DFT results

According to r²SCAN, La2Au4SnBi (No. 164) has an elastic shear modulus of 22.0 GPa, a Young's modulus E of 60.6 GPa, a ν of 0.38, a density of 11.7 g/cm^3, a bulk modulus of 79.8 GPa and a universal anisotropy of 0.58.

At the r²SCAN level, Rb3CoO2 (No. 62) shows a second-order elastic constant C11 of 40.0 GPa, a second-order elastic constant C12 of 20.2 GPa, a second-order elastic constant C13 of 20.4 GPa, a second-order elastic constant C22 of 33.8 GPa, a second-order elastic constant C23 of 19.8 GPa and a second-order elastic constant C33 of 35.3 GPa.